{"compound": "GeBi2Te4", "system": "two-dimensional (2D) nanosheet", "method": "vdW-DF-cx", "remark": "doubtful", "electron affinity χ [eV]": 4.87}